DFT results

HfTi2Co2Li3 in Ama2 | MACE-MPA-0 (machine-learned potential) | transverse speed of sound in a polycrystal 1.819 km/s | elastic Debye temperature 244.1 K
Ga4P2SbAs in Pm | HSE06 | transverse speed of sound in a polycrystal 3.117 km/s | elastic Debye temperature 362.3 K
La8Pt2Se2Te3S in C2/m | PET-MAD-S 1.6 (machine-learned potential) | transverse speed of sound in a polycrystal 1.954 km/s | elastic Debye temperature 208.6 K
Ba4S3O in P-43m | r2SCAN | transverse speed of sound in a polycrystal 1.063 km/s | elastic Debye temperature 107.1 K
Mg5Zn7Ge6O24 in P1 | SevenNet-l3i5 (machine-learned potential) | transverse speed of sound in a polycrystal 2.721 km/s | elastic Debye temperature 380.3 K
K4NiPdTe4 in C2/m | r2SCAN | transverse speed of sound in a polycrystal 1.565 km/s | elastic Debye temperature 164.1 K
SrCa5HfO8 in Immm | MACE-MPA-0 (machine-learned potential) | transverse speed of sound in a polycrystal 3.897 km/s | elastic Debye temperature 518.1 K
Cu3AgBi2O6 in P2_1/c | r2SCAN | transverse speed of sound in a polycrystal 1.571 km/s | elastic Debye temperature 221.1 K
Al4TeS3Se2 in Cm | PET-MAD-S 1.6 (machine-learned potential) | transverse speed of sound in a polycrystal 2.473 km/s | elastic Debye temperature 272.7 K
Cd2Hg8SeS3Te6 in Pm | Stillinger-Weber (force field) | transverse speed of sound in a polycrystal 1.523 km/s | elastic Debye temperature 163.2 K
Mg2Hg4S2TeSe3 in P1 | PET-OMat-S+D3(BJ) (machine-learned potential) | transverse speed of sound in a polycrystal 1.461 km/s | elastic Debye temperature 161.8 K
Ta2WPt in Ama2 | PET-OMAD-S (machine-learned potential) | transverse speed of sound in a polycrystal 2.197 km/s | elastic Debye temperature 288.9 K
Co8P8Te5Se3 in P1 | SevenNet-0 (machine-learned potential) | transverse speed of sound in a polycrystal 2.320 km/s | elastic Debye temperature 308.3 K
CsTlCu2Cl4 in I222 | PBEsol | transverse speed of sound in a polycrystal 0.819 km/s | elastic Debye temperature 88.86 K
AgCuGa2TeSe3 in P1 | SevenNet-0 (machine-learned potential) | transverse speed of sound in a polycrystal 1.614 km/s | elastic Debye temperature 183.7 K
La2Pt2Ga3Ge3 in C2 | SevenNet-l3i5 (machine-learned potential) | transverse speed of sound in a polycrystal 1.445 km/s | elastic Debye temperature 177.6 K